First-principles data

Calculations on Pd3MgCu2 in P-3m1 (on the lattice of Pd3AgCu2) with r2SCAN+D3(BJ) yield a density of states within about 0.2 eV of the Fermi level of 0.394 states/eV per atom.
With DFT-HSE06, we obtain for orthorhombic BeCdSeTe in Pmm2 (+0.5% (100) biaxial strain) a lowest optical phonon at the zone centre (negative if imaginary) of 69.09 cm⁻¹.
Calculations on 2H-BaNiO3 ([0001] axis strained uniaxially by -1%) with DFT-r2SCAN yield a lowest optical phonon at the zone centre (negative if imaginary) of 43.16 cm⁻¹.
Calculations on cubic Ti3GaB in Pm-3m with DFT-r2SCAN (remark: without LO-TO splitting) yield a highest zone-center phonon frequency of 723 cm-1.